First-principles data

polar Pca2₁ Hf0.5Zr0.5O2 with anion-site N at 3.12% and charge-compensating O vacancies at 1.56% of the O sites, (111) layer biaxially strained by 0%, one Hf16Zr16O61N2 quasirandom cell, no configurational averaging / r2SCAN+rVV10 / mean Bader charge of Hf 2.72 e / mean Bader charge of Zr 2.67 e / mean Bader charge of O -1.36 e / mean Bader charge of N -1.71 e
polar o-phase HfO2 (Pca21, No. 29) with Se at an anion-site fraction of 1.56%, no applied stress or strain, modeled with a Hf32O63Se cell / r2SCAN+rVV10 / mean Bader charge of Hf 2.72 e / mean Bader charge of O -1.37 e / mean Bader charge of Se -1.03 e
antipolar orthorhombic (Pbca) HfO2 with N on 3.12% of the anion sites and F on 3.12% of the anion sites, no applied stress or strain, modeled with a Hf32O60N2F2 cell / r2SCAN+rVV10 / mean Bader charge of Hf 2.72 e / mean Bader charge of O -1.37 e / mean Bader charge of F -0.82 e / mean Bader charge of N -1.73 e
charge-compensated Ca-doped tetragonal Hf0.5Zr0.5O2 (P42/nmc) with Ca on 6.25% of cation sites and vacancies on 3.12% of O sites, εxx = εyy = +2% referred to the polar phase's (001) plane, this phase's own lowest-energy orientation, one SQS realization, Hf15Zr15Ca2O62 / r2SCAN+rVV10 (remark: the tetragonal cell is distorted, and is tetragonal only on average) / mean Bader charge of Hf 2.73 e